Relaxed structures from a DFT study of Zn on Hf's site near the interface of amorphous HfO2 on amorphous InGaZn4O7

They can include metastable forms and reference structures, such as a clean host or a free molecule. Learned potentials proposed many of the starting structures, and made any amorphous part.

A periodic cell (Ga22Hf79In22O314Zn89, charge -1, net moment 1 μB), relaxed in HSE06:
526
Lattice="11 11 0 -11 11 0 0 0 26.5684" pbc="T T T"
O 4.374 8.597 0.102
O -6.623 8.605 0.173
In 1.376 2.675 0.515
O 2.96 6.459 0.605
O -0.089 7.143 0.6
O -0.061 18.121 0.575
O 2.891 17.516 0.688
In 1.437 13.499 0.839
O 6.755 8.964 0.908
O -1.309 9.511 0.936
O -1.277 20.533 0.869
O -4.277 8.998 0.995
Zn -10.807 10.837 1.007
Zn 0.14 10.791 1.057
Zn -3.656 18.103 1.115
Zn -3.686 7.155 1.172
O -4.835 16.551 1.324
O 1.316 4.536 1.395
O -4.858 5.596 1.377
Zn 2.844 8.358 1.39
Zn 5.973 12.718 1.4
Zn -5.062 12.809 1.424
Zn -8.164 8.411 1.489
O 1.835 9.946 1.493
O -5.831 11.011 1.541
O 5.102 10.966 1.497
O 1.285 15.459 1.473
O -9.178 9.981 1.613
In -3.035 10.521 1.612
In 7.982 10.49 1.56
O -0.166 1.655 1.897
Zn 4.41 6.037 1.954
O -0.145 12.584 2.03
Zn 4.385 17.095 1.994
Zn -7.708 11.174 2.059
Zn -0.84 7.946 2.231
Zn 3.282 11.056 2.172
O -8.419 12.982 2.247
Zn -0.828 18.963 2.184
O -3.178 12.448 2.311
O 7.812 12.408 2.303
Zn 5.513 9.151 2.481
O 2.606 12.869 2.467
O 5.368 14.205 2.468
Zn -5.526 9.22 2.576
O -5.561 14.224 2.619
Ga -1.702 2.374 2.708
O -2.154 4.128 2.679
Zn -4.129 4.347 2.72
O -2.095 15.138 2.698
Zn -4.076 15.398 2.713
O -2.584 7.265 2.825
Ga -1.696 13.377 2.779
O -2.561 18.259 2.789
O -6.795 7.835 2.926
O 4.201 7.819 2.855
Zn 1.461 5.176 3.15
Zn 1.481 16.176 3.209
Zn 0.995 1.877 3.534
O 3.445 5.427 3.585
O 7.027 9.948 3.561
O -3.966 9.99 3.621
In -7.302 14.21 3.629
O 3.464 16.42 3.627
O 0.106 6.5 3.678
Zn 0.986 12.861 3.727
In 3.746 14.207 3.695
O 0.126 17.506 3.68
O -0.746 20.179 3.926
O -0.746 9.172 3.96
O -7.031 10.634 3.962
O 3.959 10.61 4.032
In -1.98 5.701 4.122
In -1.947 16.722 4.131
O -1.035 1.896 4.444
O 1.709 3.521 4.372
Zn -2.807 8.685 4.449
Zn 8.208 8.685 4.425
Zn 5.77 11.205 4.404
Zn -5.245 11.291 4.394
O 1.743 14.536 4.439
O -1.038 12.895 4.513
O -3.943 4.89 4.622
Ga 3.605 7.048 4.588
O 2.179 8.361 4.601
O -3.899 15.902 4.635
Ga 3.6 18.049 4.64
O 2.18 19.366 4.615
Zn -0.865 10.956 4.737
Zn 10.153 10.971 4.7
Ga 0.401 7.941 4.794
Ga 0.396 18.963 4.779
O -9.717 11.353 5.03
O -6.034 13.115 5.027
O 5.031 13.099 5.014
Ga -8.269 10.067 5.123
O 1.263 11.315 5.106
Ga 2.72 10.039 5.186
Zn -4.684 14.403 5.475
Zn 6.372 14.377 5.527
O -2.738 7.196 5.686
O -5.964 7.405 5.732
O 5.034 7.404 5.692
O -2.72 18.211 5.677
O -0.975 4.963 5.848
Zn 1.041 4.685 5.851
Zn 1.049 15.692 5.908
O -0.952 15.974 5.868
Zn -1.429 3.054 6.053
Zn -4.49 6.164 6.093
O 8.903 10.447 6.095
O -2.114 10.451 6.126
Zn -1.443 14.081 6.103
Zn -4.48 17.176 6.081
O 2.365 6.087 6.225
O 2.386 17.105 6.268
O -5.008 10.897 6.39
O 5.995 10.852 6.392
Ga 1.194 1.378 6.589
O 0.079 7.941 6.597
O 0.076 18.945 6.583
Ga 1.191 12.355 6.662
O 7.775 13.428 6.73
O -3.247 13.454 6.738
Zn -5.659 9.024 6.758
Zn 5.306 8.966 6.829
Zn 4.675 12.33 6.755
Zn -6.344 12.363 6.769
O 0.467 3.015 6.895
O 3.27 9.509 6.903
O -7.707 9.56 6.855
Ga -3.333 11.546 6.947
Ga 7.674 11.514 6.936
O 0.466 14 6.929
O -5.642 15.54 6.899
O 5.362 15.53 6.911
In -1.544 6.569 7.319
In -1.54 17.585 7.329
Zn -0.835 9.583 7.353
O 2.863 12.135 7.4
O -8.161 12.175 7.394
Zn -0.821 20.591 7.353
Zn 3.702 5.339 7.462
Zn 3.709 16.325 7.5
Zn 2.003 7.68 7.552
Zn 1.981 18.686 7.551
O 0.135 0.317 7.675
O 0.125 11.295 7.725
O -3.367 5.542 8.009
O -3.369 16.558 7.997
O -4.674 8.376 8.364
O 6.277 8.351 8.422
Ga -8.337 10.499 8.449
In -4.419 14.7 8.426
In 6.581 14.68 8.444
Ga 2.673 10.468 8.498
O 5.25 13.036 8.499
O -5.772 13.071 8.509
Zn 0.636 3.912 8.69
O -0.323 5.599 8.731
O -1.644 8.414 8.735
O 7.695 11.268 8.744
Zn 0.646 14.902 8.722
O -0.316 16.586 8.726
O -1.615 19.422 8.741
O 3.493 6.9 8.774
O -3.315 11.294 8.756
O 1.468 20.124 8.829
O 2.592 4.181 8.925
O 1.472 9.098 8.879
O 2.616 15.168 8.899
O 3.487 17.919 8.858
Zn -7.691 13.392 9.215
Zn 3.335 13.375 9.211
Ga 0.257 0.952 9.408
Zn -6.375 8.382 9.479
Ga 0.26 11.934 9.456
In -4.253 6.482 9.624
O -6.812 10.284 9.589
O 4.197 10.26 9.636
Zn 5.755 11.536 9.608
Zn -5.266 11.57 9.6
In -4.256 17.515 9.614
Zn 4.568 8.324 9.68
O -0.316 2.615 9.79
In -3.33 9.375 9.808
In 7.708 9.364 9.825
O -8.947 11.807 9.822
O 2.062 11.807 9.826
O -0.299 13.604 9.82
O 5.36 15.919 10.039
O -5.641 15.962 10.064
In -0.123 8.947 10.239
In -0.06 19.974 10.279
In 3.307 5.574 10.432
O -0.882 10.889 10.383
O 10.13 10.919 10.371
Zn -2.761 12.38 10.445
Zn 8.285 12.373 10.425
O 7.382 14.142 10.408
O -3.646 14.155 10.406
Ga -0.721 5.938 10.464
In 3.308 16.53 10.453
Ga -0.705 16.952 10.459
O -2.562 6.127 10.89
O -4.939 8.004 10.861
O 6.23 8.065 10.933
O -2.549 17.143 10.863
O 4.084 13.124 11.046
O 0.553 18.155 11.027
O 0.476 7.176 11.081
O -4.12 11.016 11.09
O 6.936 11.026 11.096
O -6.941 13.146 11.055
Zn -5.444 14.405 11.379
Zn 5.583 14.372 11.375
O -2.09 8.893 11.483
In -7.666 11.02 11.535
O -2 19.897 11.486
Zn -2.548 4.278 11.64
O 3.739 7.354 11.582
In 3.352 11.034 11.552
Zn -2.566 15.301 11.618
O -0.529 4.576 11.705
O -0.563 15.582 11.704
Zn -0.227 2.635 11.752
Zn -0.233 13.65 11.778
O -9.396 9.84 11.926
O 1.601 9.93 11.983
Zn 2.021 8.062 12.111
O 2.315 15.622 12.076
O 3.716 17.931 12.06
O 2.43 4.754 12.168
Zn -1.548 10.634 12.242
Zn 9.458 10.649 12.247
Zn 2.059 18.985 12.151
O -1.919 12.612 12.286
O 9.095 12.625 12.305
Zn -8.251 13.741 12.396
Zn 2.753 13.7 12.419
Zn -2.714 18.424 12.516
Zn -2.679 7.401 12.556
Ga -5.83 7.959 12.587
Ga 5.174 8.036 12.593
O -6.288 9.744 12.561
O 4.763 9.842 12.635
O 1.048 1.876 12.943
Zn -4.641 10.802 12.944
Zn 6.437 10.832 12.957
O 1.016 12.888 12.997
Zn 0.587 5.49 13.075
Zn 0.57 16.454 13.072
O -5.846 15.025 13.214
O 5.16 15.039 13.181
O -4.438 7.04 13.417
O 6.532 7.039 13.411
O -7.232 11.935 13.461
O 3.702 12.013 13.47
O -2.809 15.111 13.539
O -2.803 4.12 13.557
Zn 3.492 16.139 13.622
O 1.46 7.168 13.727
Zn -9.94 10.878 13.69
Zn 1.057 10.905 13.721
O 1.397 18.127 13.746
Zn 3.493 4.992 13.85
O -4.451 12.625 13.808
O 6.553 12.652 13.799
O -1.424 6.667 13.889
O -0.789 9.983 13.882
Ga -2.729 13.287 13.856
Ga 8.285 13.293 13.881
O -1.47 17.677 13.868
O -0.785 20.984 13.889
Zn -4.491 5.105 13.994
Zn -4.487 16.109 13.964
Zn -0.231 8.133 14.314
O -3.838 9.612 14.291
O 7.212 9.596 14.28
Zn -0.258 19.121 14.324
O 2.949 3.152 14.403
O 2.96 14.251 14.424
O -0.065 4.287 14.611
O 4.506 8.158 14.625
Zn -6.915 10.257 14.599
Zn 4.08 10.316 14.6
O -0.062 15.287 14.64
O -6.465 8.203 14.697
Hf -6.184 13.216 14.718
Hf 4.815 13.28 14.687
O -8.802 9.721 14.877
O 2.215 9.769 14.933
Hf 1.115 2.696 15.005
Hf 1.146 13.718 15.002
O -1.701 12.526 15.171
O 9.307 12.54 15.202
Hf -1.722 16.276 15.337
Hf -1.715 5.251 15.355
Hf 2.589 7.734 15.406
Hf -2.257 10.345 15.376
Hf 8.775 10.324 15.409
O 3.119 16.773 15.445
Hf 2.573 18.718 15.405
Hf -4.491 7.862 15.529
Hf 6.543 7.859 15.511
O -10.03 11.843 15.545
O 3.046 5.769 15.562
O -3.717 5.926 15.626
O 0.967 11.884 15.624
O -3.73 16.9 15.606
O -6.22 11.672 16.037
O 4.779 11.719 16.013
O 0.643 7.957 16.124
O -2.527 8.366 16.109
O -5.946 14.764 16.084
O 5.112 14.792 16.059
O 0.647 18.898 16.126
O -2.52 19.35 16.135
O -2.856 3.768 16.212
O -2.805 14.764 16.216
O -0.753 10.011 16.63
O 7.545 11.445 16.572
O -3.447 11.459 16.579
O -0.711 20.975 16.641
O 1.813 3.343 16.783
O 1.848 14.318 16.829
Hf -9.659 10.28 16.858
Hf 1.307 10.271 16.876
O -5.614 6.566 17.029
O 5.4 6.574 17.005
O -5.12 9.091 17.025
O 5.854 9.124 16.952
O -1.162 6.031 17.127
Hf 3.396 15.643 17.127
O -1.187 17.019 17.114
O 2.913 8.728 17.193
O -8.067 8.759 17.155
Hf -2.246 13.08 17.213
Hf 8.709 13.093 17.243
Hf 3.384 4.639 17.267
Hf -4.394 4.738 17.408
Hf -0.918 8.042 17.439
Hf -4.398 15.701 17.38
Hf -0.849 19.013 17.496
Hf -5.145 11.057 17.695
Hf 5.843 11.096 17.667
O -0.79 3.492 17.926
O -9.075 11.746 18.017
O -0.738 14.502 18.036
O 1.936 11.681 18.099
Hf -6.529 7.918 18.196
Hf 4.515 7.922 18.172
O -0.878 1.026 18.288
O -0.862 12.021 18.32
O -3.747 13.819 18.313
O 2.965 17.223 18.33
O 7.252 13.914 18.375
Hf 0.882 2.333 18.511
O 3.047 6.254 18.502
Hf 0.905 13.292 18.519
O 4.878 15.274 18.517
O 0.352 9.326 18.623
O -6.057 15.28 18.559
O 0.484 20.297 18.589
O -3.307 16.8 18.727
O -3.285 5.829 18.783
O -2.234 8.605 18.939
O -2.198 19.683 18.95
O -6.284 9.862 18.976
O 4.764 9.875 18.954
O -3.523 11.217 19.044
O 7.474 11.362 19.046
O 2.434 3.771 19.11
Hf -1.37 5.057 19.194
O -5.887 12.454 19.227
O 5.037 12.492 19.186
O 2.307 14.781 19.237
Hf -1.431 16.097 19.176
O 0.232 17.766 19.281
O 0.307 6.799 19.436
Hf -1.66 10.569 19.573
Hf 9.319 10.663 19.604
O -5.373 7.396 19.853
O 5.628 7.438 19.858
Hf -6.813 14.192 20.14
Hf 4.18 14.214 20.095
Hf 1.824 16.654 20.085
Hf 1.834 5.547 20.213
Hf -3.333 7.599 20.295
Hf 7.668 7.693 20.302
Hf -3.792 12.951 20.315
O -2.334 14.579 20.349
O 0.659 1.808 20.431
O -2.245 3.611 20.396
O 0.167 4.349 20.365
Hf 1.049 8.667 20.377
Hf 7.256 13.036 20.39
Hf 1.082 19.786 20.385
Hf 4.364 10.964 20.546
O 0.621 12.961 20.52
O 2.415 10.21 20.583
O -8.608 10.308 20.57
Hf -6.658 10.951 20.574
O 2.731 18.539 20.634
O -0.069 15.644 20.741
O -2.025 12.066 20.863
O 9.017 12.167 20.912
O -2.047 17.368 20.928
O -2.018 6.32 21.017
O 2.646 7.448 20.968
O -0.116 10.276 21.029
O -0.182 21.257 20.994
O -5.066 14.404 21.089
O 5.887 14.443 21.116
O 3.304 12.623 21.182
O -7.662 12.651 21.156
O 3.542 15.987 21.197
O -2.626 9.446 21.302
O 8.29 9.54 21.292
O 3.348 4.669 21.409
O -4.844 11.484 21.445
O 6.15 11.532 21.433
Hf -0.775 2.772 21.567
Hf -1.004 13.699 21.57
Hf -6.337 7.356 21.68
Hf 4.715 7.374 21.728
Hf 1.553 11.633 21.795
O -6.299 9.403 21.9
O 4.757 9.435 21.855
Hf -9.42 11.702 21.9
O -0.013 7.94 22.08
O -0.083 18.926 22.062
O -4.296 7.94 22.185
O 6.736 7.955 22.179
O 1.368 16.916 22.327
O 1.213 5.728 22.413
Hf -0.808 16.863 22.457
O 5.755 5.86 22.626
O -5.304 5.872 22.696
Hf -4.418 10.007 22.713
Hf 6.613 10.01 22.687
O -3.171 13.489 22.664
O 1.256 2.83 22.769
Hf -1.023 6.143 22.769
Hf -1.075 9.778 22.831
O 7.698 13.497 22.752
O -9.459 9.673 22.937
O -0.162 12.107 22.93
Hf -1.086 20.872 22.853
O -0.236 0.86 22.958
O -0.921 4.177 22.99
O 1.517 9.66 23.045
O 1.737 14.25 23.028
Hf -4.54 15.024 22.971
Hf 6.434 15.026 23.044
O -0.707 14.897 23.193
Hf 2.921 15.711 23.153
Hf 2.542 4.194 23.325
O 3.695 7.517 23.448
Hf 1.66 7.557 23.388
O 3.512 18.219 23.363
O -6.444 14.392 23.539
O -2.707 16.466 23.458
Hf 1.482 18.696 23.46
O -2.704 10.748 23.596
O 8.257 10.829 23.616
O -8.28 11.776 23.636
O 4.519 14.434 23.579
O -2.059 7.976 23.678
O 2.332 11.915 23.743
O -2.91 5.359 23.787
O -2.148 19.244 23.814
Hf -3.992 7.069 24.146
Hf -3.853 18.06 24.113
O -5.221 11.538 24.235
O 5.658 11.562 24.233
Zn 0.196 2.113 24.48
O -4.962 8.883 24.526
O 6.1 8.885 24.509
Hf 0.527 13.421 24.485
O -0.034 17.698 24.522
O -0.008 6.744 24.594
Hf -3.228 12.441 24.623
Hf 7.669 12.466 24.629
O 2.445 5.744 24.72
Hf 3.951 12.782 24.698
O -0.341 9.699 24.792
Hf -6.857 12.83 24.842
O -0.177 20.638 24.753
Zn -1.678 4.085 24.852
Hf -9.105 10.466 24.912
O -3.839 14.516 24.944
Zn -1.879 15.092 24.862
O 2.446 16.645 24.919
Hf 1.767 10.334 24.998
O -1.459 13.067 25.092
O 6.797 14.367 25.063
O -1.632 2.187 25.213
O 2.547 3.044 25.242
O 2.183 19.462 25.237
O -5.472 6.128 25.3
O 5.631 6.082 25.257
O 2.068 8.339 25.286
Hf 3.95 7.126 25.445
Hf -7.165 7.18 25.503
O 2.43 13.813 25.619
O 0.094 4.121 25.728
Hf -1.162 8.11 25.709
O 3.61 10.983 25.72
O -0.002 15.053 25.748
Hf -1.146 19.102 25.654
O -7.327 11.025 25.845
O -2.801 17.989 25.935
O -2.893 7.168 25.955
Hf 5.517 10.162 26.038
O 0.8 11.849 26.042
O -10.089 11.887 26.003
Hf -5.442 10.168 26.116
Hf 1.093 5.741 26.333
O -3.702 11.363 26.325
O 5.089 13.64 26.328
Zn -5.073 15.379 26.269
O 7.177 11.421 26.361
O -5.86 13.594 26.396
Zn 5.852 15.499 26.355
Hf 1.048 16.629 26.416
